Calculated properties

gas-phase dissociative electron attachment e⁻ + BMe2(NC4H8) → BMe(NC4H8) + CH3⁻, ligand: pyrrolidino; PBE0-D3(BJ)//ωB97X-D3(BJ) (remark: not checked against measurements); thermochemical threshold energy at 0 K: 4.34 eV
the gas-phase ion-pair formation e⁻ + ReOF5 → ReOF4⁺ + F⁻ + e⁻; CCSD(T)//ωB97X-D3(BJ) (remark: not checked against measurements; some of this molecule's thresholds have a large triples correction); thermochemical threshold energy at 0 K: 9.95 eV
the gas-phase dissociative ionization e⁻ + Ni(CO)2(CNMe) → Ni(CO)(CNMe) + CO⁺ + 2 e⁻, CNMe: methyl isocyanide; CCSD(T)//ωB97X-D3(BJ) (remark: not checked against measurements; some of this molecule's thresholds have a large triples correction); thermochemical threshold energy at 0 K: 15.36 eV
gas-phase ion-pair formation e⁻ + InCl2(hfac) → InCl(hfac)⁺ + Cl⁻ + e⁻, hfac: hexafluoroacetylacetonato; r²SCAN-D4//ωB97X-D3(BJ) (remark: not checked against measurements); thermochemical threshold energy at 0 K: 8.01 eV
gas-phase dissociative electron attachment e⁻ + Mg(NH2)(NHtBu) → Mg(NHtBu)⁻ + NH2; B2GP-PLYP-D3(BJ)//ωB97X-D3(BJ) (remark: not checked against measurements); thermochemical threshold energy at 0 K: 2.56 eV
gas-phase ion-pair formation e⁻ + CoCp(C2Me2) → CoCp⁻ + MeC≡CMe⁺ + e⁻, C2Me2: 2-butyne; PBE0-D3(BJ)//ωB97X-D3(BJ) (remark: not checked against measurements; a ground state's spin is unsure; a structure keeps a stray imaginary mode); thermochemical threshold energy at 0 K: 10.40 eV
electron-attachment-induced CO loss from gas-phase Cr(CO)4(PH3) giving Cr(CO)3(PH3)⁻; r²SCAN-D4//ωB97X-D3(BJ) (remark: not checked against measurements; the double hybrid and the other functionals disagree); thermochemical threshold energy at 0 K: 0.42 eV
the gas-phase dissociative electron attachment e⁻ + AsH2(hmds) → AsH2 + hmds⁻, hmds: bis(trimethylsilyl)amido; PBE0-D3(BJ)//ωB97X-D3(BJ) (remark: not checked against measurements); thermochemical threshold energy at 0 K: 0.40 eV
gas-phase dissociative ionization e⁻ + Cr(C2Me2)(CO)4 → Cr(C2Me2)(CO)3⁺ + CO + 2 e⁻, C2Me2: 2-butyne; ωB97M-V//ωB97X-D3(BJ) (remark: not checked against measurements; far from the other functionals; a ground state's spin is unsure); thermochemical threshold energy at 0 K: 7.72 eV
gas-phase dissociative ionization e⁻ + HNsBu2 → NsBu2 + H⁺ + 2 e⁻, parent molecule: di-sec-butylamine; CCSD(T)//ωB97X-D3(BJ); thermochemical threshold energy at 0 K: 17.52 eV
gas-phase ion-pair formation e⁻ + SiF3(NMe2) → SiF3⁻ + NMe2⁺ (rearranged) + e⁻; ωB97M-V//ωB97X-D3(BJ) (remark: not checked against measurements); thermochemical threshold energy at 0 K: 7.79 eV
the gas-phase dissociative electron attachment e⁻ + FeI(CO)3 → Fe(CO)3⁻ + I; CCSD(T)//ωB97X-D3(BJ) (remark: not checked against measurements; some of this molecule's thresholds have a large triples correction; a ground state's spin is unsure; spin-contaminated); thermochemical threshold energy at 0 K: 0.80 eV
gas-phase dissociative ionization e⁻ + ScCp2Br → ScCpBr⁺ + Cp + 2 e⁻; PBE0-D3(BJ)//ωB97X-D3(BJ) (remark: not checked against measurements); thermochemical threshold energy at 0 K: 10.14 eV
gas-phase dissociative electron attachment e⁻ + ScH(OiPr)2 → ScH(OiPr)⁻ + OiPr; ωB97M-V//ωB97X-D3(BJ) (remark: not checked against measurements); thermochemical threshold energy at 0 K: 4.45 eV
gas-phase dissociative electron attachment e⁻ + InMe2(iPr-amd) → InMe2⁻ + iPr-amd, iPr-amd: N,N'-diisopropylacetamidinato; r²SCAN-D4//ωB97X-D3(BJ) (remark: not checked against measurements); thermochemical threshold energy at 0 K: 2.34 eV
gas-phase dissociative electron attachment e⁻ + Hf(NMe2)3(O2CH) → Hf(NMe2)3 + O2CH⁻; B2GP-PLYP-D3(BJ)//ωB97X-D3(BJ) (remark: not checked against measurements); thermochemical threshold energy at 0 K: 2.55 eV